compound & symmetry & case & experimental value & theory & remark & specific surface energy [J/m2] \\
\hline
thortveitite-type In₂Si₂O₇ & - & (110) face, d_slab = 15.7 Å & - & PBE+D3 & doubtful: it includes the strain energy of another functional's geometry & 1.11 \\
HfTiO4 & Pmn21 & (100) surface, 7.8 Å film & - & SevenNet-0 (machine-learned potential) & - & 0.50 \\
cubic BiNa₃ & - & (110) face, d_slab = 13.4 Å & - & DFT (LDA) & doubtful: it includes the strain energy of another functional's geometry & 0.48 \\
tetragonal TlCu₂Te₂ & I4/mmm & (100) face, d_slab = 7.8 Å & - & DFT-r2SCAN & - & 0.30 \\
orthorhombic Al₂GaP₂N & Imm2 & (100) face, d_slab = 5.4 Å & - & DFT-PBEsol & - & 1.13 \\
tetragonal NiCoHfSi₂ & I-4m2 & (100) face, d_slab = 3.7 Å & - & DFT (LDA) & doubtful: it includes the strain energy of another functional's geometry & 2.59 \\
CoPd & Pmmn & (100) surface, 7.9 Å film & - & DFT-PBEsol & - & 2.13 \\
L12 Ni₃Ti & Pm-3m & (111) face, d_slab = 8.2 Å & - & r2SCAN+rVV10 & doubtful: it includes the strain energy of another functional's geometry & 2.67 \\
theta-CuAl₂ & - & (101) face, d_slab = 5.7 Å & - & DFT-PBE & - & 1.10 \\
monoclinic TiZrO₄ & P2₁/m & (010) face, d_slab = 5.8 Å & - & AM05 & doubtful: it includes the strain energy of another functional's geometry & 0.36 \\
tetragonal Ti₂LaKO₆ & I-42m & (100) face, d_slab = 5.5 Å & - & DFT (LDA) & doubtful: it includes the strain energy of another functional's geometry & 1.02 \\
cubic AlN & F-43m & (110) face, d_slab = 9.3 Å & - & PET-OMAD-S+D3(BJ) (machine-learned potential) & - & 2.85 \\
monoclinic InGaO3 & C2/m & (100) surface, 6.3 Å film & - & DFT (LDA) & doubtful: it includes the strain energy of another functional's geometry & 0.70 \\
Mg2Cl3Br & P-6m2 & (11-20) surface, 4.3 Å film & - & DFT-PBEsol & - & 0.07 \\
Si3C & Imm2 & (110) surface, 16.1 Å film & - & DFT-PBEsol & - & 1.51 \\
WGeSi & I4mm & (110) surface, 4.6 Å film & - & PET-OMat-S (machine-learned potential) & - & 1.72 \\
argutite (GeO₂) & - & (110) face, d_slab = 15.7 Å & - & PET-OMat-S (machine-learned potential) & - & 0.84 \\
antifluorite Li₂O & - & (111) face, d_slab = 16.0 Å & - & DFT-PBE & - & 0.53 \\
orthorhombic Al₂GaPAs₂ & Imm2 & (010) face, d_slab = 12.0 Å & - & PET-MAD-S 1.6+D3(BJ) (machine-learned potential) & - & 1.03 \\
tetragonal PdCoFe & I4mm & (100) face, d_slab = 5.6 Å & - & EAM (force field) & - & 1.79 \\
Ru5Rh2 & C2/m & (100) surface, 4.4 Å film & - & DFT-PBEsol & - & 3.03 \\
rhombohedral Al₂PAs & R3m & (11-20) face, d_slab = 6.0 Å & - & DFT-PBE & - & 0.83 \\
tetragonal AlRu₂Ta & P4/mmm & (110) face, d_slab = 8.7 Å & - & DFT-r2SCAN & doubtful: it includes the strain energy of another functional's geometry & 2.56 \\
monoclinic Ti₂CSi & P2₁/m & (100) face, d_slab = 14.0 Å & - & DFT-PBE & - & 1.37 \\
WMoN2 & P3m1 & (11-20) surface, 8.7 Å film & - & DFT-PBE & doubtful: it includes the strain energy of another functional's geometry & 1.28 \\
ScInN2 & I41/amd & (001) surface, 9.1 Å film & - & MACE-MPA-0+D3(BJ) (machine-learned potential) & - & 1.50 \\
orthorhombic Sn₄Pt & Ccce & (001) face, d_slab = 6.4 Å & - & DFT-PBE & doubtful: it includes the strain energy of another functional's geometry & 0.59 \\
tetragonal GaLiO₂ & P4/mmm & (110) face, d_slab = 4.2 Å & - & DFT-PBE & - & 0.23 \\
body-centered cubic Mo & - & (110) face, d_slab = 6.6 Å & Mo (bcc, Im-3m): mean surface energy = 2.2 J/m² & MEAM (force field) & - & 2.84 \\
Nb2CoCuSn2 & P3m1 & (11-20) surface, 6.5 Å film & - & DFT-PBE & doubtful: it includes the strain energy of another functional's geometry & 1.35 \\
orthorhombic CdBa₂As₂ & Cmc2₁ & (100) face, d_slab = 9.1 Å & - & PBE+D3 & doubtful: it includes the strain energy of another functional's geometry & 0.87 \\
rammelsbergite (NiAs2) & Pnnm & (100) surface, 7.1 Å film & - & DFT-PBEsol & - & 1.48 \\